Simulation summary

Task: estimate the r2SCAN result for a (001) slab of TiNb2Co2NiSi3 (space group Pnma) (no spin).
Answer: surface energy per unit area 2.92 J m-2

Q: What does r2SCAN+rVV10 give for a (114) slab of ThSi (space group I41/amd)?
A: The surface energy per unit area is 1.41 J m-2.